DFT results

crystal & symmetry & case & functional & result \\
\hline
substitutional Cl on the Al site at the Σ7(321)[-111] symmetric tilt grain boundary in CsCl-type NiAl & - & areal solute density 1.09 atoms/nm² & DFT-r2SCAN & d_min(Cl-Ni) 2.22 Å; d_min(Cl-Al) 2.40 Å; net Bader charge of the Cl solute atom -0.78 e; segregation-induced normal expansion of the grain boundary, relative to the undecorated boundary 0.11 Å \\
NiSi & Pnma, No. 62 & interstitial chlorine (Cl_i) diffusion, at rest Cl takes a site of Si and pushes that atom out, at the highest saddle for diffusion within the (001) plane, Cl next to 6 Ni and 2 Si, host Si displaced off the lattice sites & DFT-r2SCAN & shortest Cl-Ni interatomic distance 2.18 Å; shortest Cl-Si interatomic distance 2.61 Å; Cl–vacancy distance (vacancy on the nearest ideal Si site) 0.43 Å \\